Calculated properties

amorphous 4:2:3 indium-gallium-zinc oxide, O atom (bonded to 4 In at 2.15 to 2.30 Å), non-defective cell, melt-quench realization 6
functional: LAK on r2SCAN geometries
remark: such values missed their lab check; a learned potential made the glass
¹⁷O C_Q: 2.18 MHz

amorphous InGaZnO4 cooled from the melt at 270 K/ps, O atom (bonded to 2 In, 1 Ga and 1 Zn; to 1 In, 1 Ga and 1 Zn without the defect; 2.95 Å from the defect) at an O vacancy holding one H (charge +1; as H on metal; the missing O was bonded to 1 In and 2 Ga; nearest metals Ga at 1.8 Å, Ga at 2.0 Å, In at 2.5 Å, In at 3.2 Å and Zn at 3.2 Å)
functional: HSE06 on r2SCAN geometries
remark: such values missed their lab check; a learned potential made the glass; includes a lasting rearrangement of the glass
¹⁷O C_Q: 3.78 MHz